Computed values

am-InGaZnO4, 10 non-hydroxyl O atoms (those within 4 Å of the defect) at interstitial H (charge -1; as a hydroxyl; nearest metals Zn at 2.1 Å, Ga at 2.4 Å, In at 2.5 Å, Zn at 2.6 Å and Zn at 2.7 Å) by r2SCAN (remark: not checked against measurements; a learned potential made the glass; metals trap two of the electrons, and in HSE06 such forms are almost never as stable as charge +1; includes a lasting rearrangement of the glass; without the cell's charged background, about 0.2 eV higher per unit of positive charge) => average defect-induced change in the initial-state O 1s binding energy of the same atoms 0.31 eV